LDA + Landauer transport predicts that the Co-decorated Σ3(112)/[1$\bar{1}$0] STGB in fcc-Rh (substituting for Rh, 2.83 solute atoms per nm²) (remark: the same calculation in r2SCAN missed its lab check on pure metals' clean boundaries; the functionals differ widely on the added resistance; what a magnetic solute adds depends strongly on the functional; may not be converged) has a spin-up areal resistance of 0.819 fΩ m² and a specific resistance of the spin-down channel of 0.845 fΩ m².

r2SCAN + Landauer transport predicts that the Mn-decorated Σ3(112)/[1$\bar{1}$0] STGB in fcc-Cu (substituting for Cu, 3.19 solute atoms per nm²) (remark: this method missed its lab check on pure metals' clean boundaries; what a magnetic solute adds depends strongly on the functional; may not be converged) has a spin-up areal resistance of 0.213 fΩ m² and a specific resistance of the spin-down channel of 0.562 fΩ m².

r2SCAN + Landauer transport predicts that Mn in the core of a Σ7 (0001) twist GB in hexagonal close-packed Ru (substituting for Ru, 0.75 solute atoms per nm²) (remark: this method missed its lab check on pure metals' clean boundaries; what a magnetic solute adds depends strongly on the functional; may not be converged) has a spin-up areal resistance of 1.30 fΩ m² and a specific resistance of the spin-down channel of 1.33 fΩ m².

r2SCAN + Landauer transport predicts that Mn substitutionals on Ti sites at the (101) TB in C54 TiSi$_{2}$ (1.24 solute atoms per nm², with a the shortest axis and c the longest) (remark: this method missed its lab check on pure metals' clean boundaries; what a magnetic solute adds depends strongly on the functional; the functionals differ on the solute's moment; may not be converged) has a spin-up areal resistance of 4.01 fΩ m² and a specific resistance of the spin-down channel of 2.34 fΩ m².

r2SCAN + Landauer transport predicts that Mn at the Σ5 (001) twist grain boundary in bcc Mo (substituting for Mo, 1.01 solute atoms per nm²) (remark: this method missed its lab check on pure metals' clean boundaries; what a magnetic solute adds depends strongly on the functional; the functionals differ on the solute's moment; may not be converged) has a spin-up areal resistance of 2.28 fΩ m² and a specific resistance of the spin-down channel of 2.25 fΩ m².

r2SCAN + Landauer transport predicts that the (10-16)[1-210] symmetric tilt grain boundary in hcp Ti (remark: this method missed its lab check) has a spin-up areal resistance of 5.04 fΩ m² and a specific resistance of the spin-down channel of 3.95 fΩ m².